First-principles data

C14H12BNO8 (space group P-1)
functional: r²SCAN+rVV10
N quadrupolar coupling constant CQ (absolute value): 1.17 MHz
highest NQR transition frequency for N: 1.10 MHz

Na3Bi(BO3)(PO4) (space group P2_1/m)
functional: r2SCAN
B quadrupolar coupling constant CQ (absolute value): 2.99 MHz
highest NQR transition frequency for B: 1.54 MHz
main component Vzz of the EFG tensor at P: -1.74 ×10²¹ V/m²
asymmetry parameter η of the P EFG tensor: 0.38

ThTc4Ge2 (space group Cmmm)
functional: r2SCAN
Ge quadrupolar coupling constant CQ (absolute value): 31.0 MHz
highest NQR transition frequency for Ge: 5.17 MHz

BiNbF10 (bismuth niobium fluoride) (space group P-1)
functional: r²SCAN+rVV10
Nb quadrupolar coupling constant CQ (absolute value): 105 MHz
highest NQR transition frequency for Nb: 17.3 MHz

RbNi4As3 (rubidium nickel arsenide) (space group P4/mmm)
functional: r2SCAN
Ni quadrupolar coupling constant CQ (absolute value): 6.42 MHz
highest NQR transition frequency for Ni: 3.21 MHz

CaNb2F12 (space group C2)
functional: r²SCAN+rVV10
Nb quadrupolar coupling constant CQ (absolute value): 22.7 MHz
highest NQR transition frequency for Nb: 3.77 MHz

CrTaMoO6 (chromium tantalum molybdenum oxide) (space group C2/c)
functional: r²SCAN+U
Ta quadrupolar coupling constant CQ (absolute value): 852 MHz
highest NQR transition frequency for Ta: 180 MHz
main component Vzz of the EFG tensor at Mo: 10.7 ×10²¹ V/m²
asymmetry parameter η of the Mo EFG tensor: 0.94
Mo quadrupolar coupling constant CQ (absolute value): 5.71 MHz
highest NQR transition frequency for Mo: 1.53 MHz

Sr-Sc-Pd-Sn compound Sr2ScPd4Sn3 (space group P-4m2)
functional: r2SCAN
Sc quadrupolar coupling constant CQ (absolute value): 18.0 MHz
highest NQR transition frequency for Sc: 3.86 MHz

Mg14InAl (space group P4/mmm)
functional: r2SCAN
Al quadrupolar coupling constant CQ (absolute value): 1.53 MHz
highest NQR transition frequency for Al: 0.458 MHz

Sr-In-Ga compound SrIn2Ga2 (space group I4/mmm)
functional: r2SCAN
In quadrupolar coupling constant CQ (absolute value): 53.2 MHz
highest NQR transition frequency for In: 8.87 MHz
main component Vzz of the EFG tensor at Ga: -5.39 ×10²¹ V/m²
asymmetry parameter η of the Ga EFG tensor: 0.00
Ga quadrupolar coupling constant CQ (absolute value): 22.3 MHz
highest NQR transition frequency for Ga: 11.1 MHz

Hf-Ni-Rh-Al compound Hf3Ni2RhAl3 (space group P-62m)
functional: r2SCAN
Ni quadrupolar coupling constant CQ (absolute value): 19.5 MHz
highest NQR transition frequency for Ni: 9.76 MHz
main component Vzz of the EFG tensor at Rh: 6.14 ×10²¹ V/m²
asymmetry parameter η of the Rh EFG tensor: 0.00
main component Vzz of the EFG tensor at Al: 0.32 ×10²¹ V/m²
asymmetry parameter η of the Al EFG tensor: 0.37

V8Cr2Co (space group C2/m)
functional: r2SCAN
Co quadrupolar coupling constant CQ (absolute value): 19.1 MHz
highest NQR transition frequency for Co: 3.97 MHz

Sc2Ru2Ga (space group P4/mbm)
functional: r2SCAN
Ru quadrupolar coupling constant CQ (absolute value): 82.2 MHz
highest NQR transition frequency for Ru: 23.4 MHz
main component Vzz of the EFG tensor at Ga: 13.4 ×10²¹ V/m²
asymmetry parameter η of the Ga EFG tensor: 0.00
Ga quadrupolar coupling constant CQ (absolute value): 55.5 MHz
highest NQR transition frequency for Ga: 27.7 MHz

HfTiSi2 (hafnium titanium silicide) (space group P2_1/m)
functional: r2SCAN
Ti quadrupolar coupling constant CQ (absolute value): 2.94 MHz
highest NQR transition frequency for Ti: 0.600 MHz

CsTiP2O7 (space group P2_1/c)
functional: r²SCAN+U
Ti quadrupolar coupling constant CQ (absolute value): 39.5 MHz
highest NQR transition frequency for Ti: 8.45 MHz

SrMnRhO6 (strontium manganese rhodium oxide) (space group P312)
functional: r2SCAN
Mn quadrupolar coupling constant CQ (absolute value): 8.08 MHz
highest NQR transition frequency for Mn: 2.42 MHz
main component Vzz of the EFG tensor at Rh: 3.84 ×10²¹ V/m²
asymmetry parameter η of the Rh EFG tensor: 0.00
main component Vzz of the EFG tensor at O: 5.17 ×10²¹ V/m²
asymmetry parameter η of the O EFG tensor: 0.63

Ti-V-Cr compound TiV2Cr (space group P4/mmm)
functional: r2SCAN
V quadrupolar coupling constant CQ (absolute value): 0.772 MHz
highest NQR transition frequency for V: 0.165 MHz
main component Vzz of the EFG tensor at Cr: -0.42 ×10²¹ V/m²
asymmetry parameter η of the Cr EFG tensor: 0.00
Cr quadrupolar coupling constant CQ (absolute value): 1.51 MHz
highest NQR transition frequency for Cr: 0.757 MHz

Mg2PdPt6 (space group P42/mnm)
functional: r2SCAN
Pd quadrupolar coupling constant CQ (absolute value): 86.1 MHz
highest NQR transition frequency for Pd: 23.2 MHz

La-Y-Ga-Al compound LaYGaAl (space group Amm2)
functional: r2SCAN
Al quadrupolar coupling constant CQ (absolute value): 2.59 MHz
highest NQR transition frequency for Al: 0.770 MHz

Sr2GaGeTe5 (space group Cmc2_1)
functional: r²SCAN+rVV10
Ge quadrupolar coupling constant CQ (absolute value): 25.3 MHz
highest NQR transition frequency for Ge: 4.20 MHz

NaV(SO4)2 (space group C2/m)
functional: r²SCAN+U
V quadrupolar coupling constant CQ (absolute value): 9.31 MHz
highest NQR transition frequency for V: 1.82 MHz
main component Vzz of the EFG tensor at S: -3.08 ×10²¹ V/m²
asymmetry parameter η of the S EFG tensor: 0.06
S quadrupolar coupling constant CQ (absolute value): 5.17 MHz
highest NQR transition frequency for S: 2.59 MHz

AuCrGeS3 (space group Cmcm)
functional: r2SCAN
Ge quadrupolar coupling constant CQ (absolute value): 36.8 MHz
highest NQR transition frequency for Ge: 5.66 MHz

BaNd2In2O7 (barium neodymium indium oxide) (space group P4_2/mnm)
functional: r2SCAN
In quadrupolar coupling constant CQ (absolute value): 89.6 MHz
highest NQR transition frequency for In: 14.7 MHz

CrSbTe4 (space group C2/m)
functional: r²SCAN+rVV10
Sb quadrupolar coupling constant CQ (absolute value): 59.3 MHz
highest NQR transition frequency for Sb: 17.8 MHz